Simulation summary

| formula | symmetry | case | method | remark | result |
|---|---|---|---|---|---|
| polar orthorhombic (Pca21) HfO2 with Y on 12.5% of the cation sites and compensating vacancies on 3.12% of the O sites | - | clamped to the polar phase's (001) plane at 0% biaxial strain, in its own lowest orientation, one quasi-random Hf28Y4O62 cell | DFT-LDA | not checked against measurements | pseudocubic lattice parameter, shortest axis 5.016 angstrom; length of the middle pseudocubic axis 5.062 angstrom; maximum pseudocubic lattice parameter 5.188 angstrom |
| reaction Ru(acac)2(CO)2* → Ru(CH3C(O)CC(CH3)O)(acac)(CO)2* + H* on Al-terminated RuAl(100) precovered with 1.9 acac per nm² | - | 1.61 nm² cell, acac: acetylacetonate | harmonic transition-state theory on r2SCAN+rVV10//rev-vdW-DF2 | the same calculation in rev-vdW-DF2 missed its lab check on clean surfaces' barriers; an adsorbed state may be short-lived; may be too fast, as any rise to the separated fragments isn't counted | log10 of the forward rate coefficient in s⁻¹ at 200 °C 8.5; log10 of the forward rate coefficient in s⁻¹ at 300 °C 9.2; log10 of the forward rate coefficient in s⁻¹ at 400 °C 9.7 |
| monoclinic HfO2 | P21/c, no. 14 | H in an interstitial position paired with a Nb-on-Hf substitution, charge +1, spin 1/2, about C1 symmetry, nucleus: Hf with 7 O at 2.04 to 2.24 Å, 3.38 Å from the atom with the most spin | hybrid DFT (HSE06) | hardly checked against measurements for such a metal; the isotropic part lacks core polarization | principal component of A(¹⁷⁷Hf) with the smallest absolute value 17.5 MHz; ¹⁷⁷Hf principal hyperfine coupling constant (middle by magnitude) 18.5 MHz; ¹⁷⁷Hf principal hyperfine coupling constant (largest in magnitude) 19.1 MHz |
| α-cristobalite SiO2(101) with 4.9 single Si-OH groups per nm² | - | reaction O-Ta(NMe2)4* + OH → O-Ta(NMe2)3(OH)* + NMe2 (ligand's substitution by a radical; following O-H* + Ta(NMe2)5 → O-Ta(NMe2)4* + HNMe2; the grafted Ta is bonded to one O of the surface), lateral cell area of 1.63 nm² | RPBE//r2SCAN+rVV10 | not checked against measurements | ΔE_rxn from the separated reactants to the separated products -2.45 eV; energy change from separated reactants to products still adsorbed on the surface -2.30 eV; desorption energy of the volatile product -0.15 eV |
| an extra B atom in amorphous Ta4N5 | - | in one cell, at the most stable site, with nearby atoms N 1.44, N 1.44, N 1.47, Ta 2.55, Ta 2.56, Ta 2.77, Ta 2.85, Ta 3.01 Å away, without zero-point energy | RPBE on rescaled r2SCAN geometries | not checked against measurements; a most stable site has a host atom moved to another place, and a lower one may have been missed; a learned potential made the glass | minimum solution energy over sites, per atom, relative to α-rhombohedral B -0.42 eV |
| zinc blende GaP | - | Ga vacancy paired with a N-on-P substitution, charge -2, spin 1/2, about C1 symmetry, nucleus: P with 4 Ga at 2.36 to 2.38 Å, 3.94 Å from the atom with the most spin | PBEsol on HSE06 geometries | - | Voronoi spin population of the atom 0.028 electrons |
| gas-phase reaction Hf(iBu)(OMe)3 → Hf(OMe)3 + iBu | - | - | a collision-limit estimate on CCSD(T)//PBE0-D3(BJ) | not checked against measurements | upper-bound log10 k(p→∞) at 200 °C, with k in s⁻¹ -13.0; upper-bound log10 k(p→∞) at 300 °C, with k in s⁻¹ -7.1; upper-bound log10 k(p→∞) at 400 °C, with k in s⁻¹ -2.9 |
| bare Ge(100) in the p(2×2) buckled-dimer reconstruction | - | C atom (bonded to 2 O and C, and to Ge of the surface) of intact adsorbed CF3COOH, areal coverage of 0.78 per square nanometer | HSE06 ΔSCF on r2SCAN+rVV10 geometries | - | C 1s binding energy (referenced to the vacuum level of the adsorbate-free surface, calibrated to one measured line) 291.61 eV |
| zinc blende InAs | - | C-on-As substitution, in the q = -1 charge state | HSE06 (partly with r2SCAN force constants) + T-matrix | not checked against measurements; the defect's scattering is probably a little low; a charged defect's resonance can depend on the cell's size | first (lowest) phonon-scattering resonance frequency, from phase shifts, whether sharp or broad 2.4 THz |
| Zn on the Si site at the (131) twin boundary in C54 TiSi2 | - | most stable site, solute coverage 1 atom/0.73 nm², axes ordered a < b < c | DFT (r2SCAN) | - | shortest Zn–Si interatomic distance involving the solute 2.48 angstrom; shortest Zn–Ti interatomic distance involving the solute 2.54 angstrom; Zn solute charge from Bader analysis -0.30 e; Voronoi volume of the Zn solute 14.0 Å3 |
| dissociation of SiCl4* into SiCl3* and Cl* on the Si-terminated CoSi2(111) surface precovered with 16.1 Si atoms/nm² | - | lateral cell area: 1.12 nm² | harmonic transition-state theory on RPBE//rev-vdW-DF2 | may be too fast, as any rise to the separated fragments isn't counted | log10 of the reaction probability per incident gas molecule at 300 °C -16.2 |
| diamond cubic Si | - | Cl in an interstitial position paired with Ge on a lattice site, spin state with total moment 0 μB for defect charge +1 and 1 μB for defect charge 0 | DD-r2SCAN | the pair isn't bound at some charges; from an extrapolated curve; such values missed their lab check | Franck–Condon relaxation energy in charge state 0 after a vertical transition from charge state +1 0.06 eV; Huang–Rhys factor on the q = 0 potential energy surface, starting from the q = +1 structure 4.7 |
| an extra Re atom in amorphous TiB2 | - | relaxed from the largest voids, mean over sites | DFT (r2SCAN) | not checked against measurements; a learned potential made the glass; the glass settled further at some sites | solution energy relative to bulk Re -0.38 eV |
| MoSi2 | I4/mmm, no. 139 | Be in an interstitial position | optB86b-vdW on r2SCAN geometries | not checked against measurements; may not be converged with the cell's size | solution energy of Be relative to bulk Be 1.92 eV |
| amorphous In-Ga-Zn-O (In:Ga:Zn = 1:4:1) | - | O atom (bonded to 1 In, 2 Ga and 1 Zn at 1.98 to 2.22 Å), non-defective cell, melt-quench realization 4 | HSE06 on r2SCAN geometries | such values missed their lab check; a learned potential made the glass | electric quadrupole coupling constant C_Q of the O-17 nucleus 3.40 MHz |
| wurtzite ZnO | - | Mo-on-Zn substitution, charge +2, spin 1, about C3v symmetry, nucleus: Zn with 4 O at 1.96 to 2.03 Å, 3.45 Å from the atom with the most spin, mean of 3 alike | hybrid DFT (HSE06) | the isotropic part lacks core polarization | ⁶⁷Zn isotropic hyperfine interaction A_iso 4.41 MHz; Zn-67 anisotropic HFCC A_dip (A∥ = A_iso + 2A_dip) 0.26 MHz |
| bare AlN(10-10) | - | reaction SiH3(NiPr2) → SiH3* + NiPr2* (dissociative adsorption), 0.93 nm² cell | r2SCAN+rVV10 | - | formed Si-N bond length in the final state (FS) 1.66 angstrom; formed N-Al bond length in the final state (FS) 2.06 angstrom |
| amorphous SiOCN (hydrogen content 11 at.%, cell composition Si40O40N18C10H14) | - | reaction Si-N + HBr → Si-Br + H-N of one molecule with one Si-N bond, attack at Si bearing 3 O and 1 N, one 1.73 Å bond chosen as representative, leaving N attached to 3 Si with its other bonds 115° and 122° from it | PBE0-D3(BJ) on r2SCAN+rVV10 geometries | the glass is a bond-switching model; the highest of 2 saddles | calculated HOMO–LUMO gap of the transition-state cell at Γ 6.51 eV |
| the reaction Ni(CH2CHCH2)(Cp)* → Ni(Cp)* + CH2CHCH2* on Al/Ni-terminated NiAl(110) precovered with 4.3 C2H5 per nm² | - | 0.94 nm² cell | harmonic transition-state theory on RPBE//rev-vdW-DF2 | the layer rearranges into a higher form than its reference, and a lower one may exist; DFT didn't follow the whole path; may be too fast, as any rise to the separated fragments isn't counted | common logarithm of the reaction probability per surface collision from the gas phase at 300 °C, layer blocking not included -40.1 |
| surface reaction SiCl2(CH3)2_ads → SiCl2CH3_ads + CH3_ads over Cu(111) | - | - | r2SCAN+rVV10//rev-vdW-DF2 | the same calculation in rev-vdW-DF2 missed its lab check | forward barrier Ea,fwd, referenced to the adsorbed reactant 2.53 eV; transition-state energy referenced to the vapor-phase reactant 1.98 eV |
| formation of HCO* and OH* from HCOOH* on molybdenum (110) precovered with CH2CHCH2 at an areal density of 2.7 × 10¹⁴ cm⁻² | - | lateral cell area: 1.12 nm² | rev-vdW-DF2 | this method missed its lab check on clean surfaces' barriers; any barrier to entering the layer is left out | transition-state energy referenced to the vapor-phase reactant -1.19 eV |
| the reaction RhCl* + H* → Rh* + HCl* on Rh(100) | - | - | harmonic transition-state theory on RPBE//rev-vdW-DF2 | freeing the products takes more than this barrier; no saddle, and the path may rise further; a reactant or product has no intact minimum | log10 of the forward rate constant in site⁻¹ s⁻¹ at 200 °C and unit coverages -0.8; log10 of the forward rate constant in site⁻¹ s⁻¹ at 300 °C and unit coverages 1.9; log10 of the forward rate constant in site⁻¹ s⁻¹ at 400 °C and unit coverages 3.8 |
| gaseous Rh(C5Me5) | - | name: (pentamethylcyclopentadienyl)rhodium | binary-encounter-Bethe (BEB) theory on G0W0 levels//ωB97X-D3(BJ) | not checked against measurements | electron-impact ionization rate constant (Maxwellian EEDF, Te = 2 eV) 3.5e-15 m³/s; electron-impact ionization rate constant (Maxwellian EEDF, Te = 3 eV) 1.7e-14 m³/s; electron-impact ionization rate constant (Maxwellian EEDF, Te = 5 eV) 7.4e-14 m³/s; electron-impact ionization rate constant (Maxwellian EEDF, Te = 10 eV) 3e-13 m³/s |
| formation of acac* and Si(CH3)2* from Si(CH3)2(OC(CH3)(CHC(CH3)(O)))* on the (111) surface of platinum | - | acac: acetylacetonate | harmonic transition-state theory on rev-vdW-DF2 | this method missed its lab check on barriers | log10 of the forward rate coefficient in s⁻¹ at 200 °C 7.0; log10 of the forward rate coefficient in s⁻¹ at 300 °C 8.3; log10 of the forward rate coefficient in s⁻¹ at 400 °C 9.2; log10 of the site-normalized backward rate constant in s⁻¹ at unit coverages, 300 °C 11.7 |